zinc-blende silicon carbide, Ge atom occupying a C lattice site, charge state +2, 2 unpaired electrons | PBEsol (partly with r2SCAN force constants) + T-matrix (remark: not checked against measurements; the defect's scattering is probably a little low; a charged defect's resonance can depend on the cell's size; leaves out scattering by the defect's spin or reorientation; rough, as its electronic state depends on the k-points) | frequency of the lowest phonon-scattering resonance, sharp or broad, determined from scattering phase shifts 4.3 THz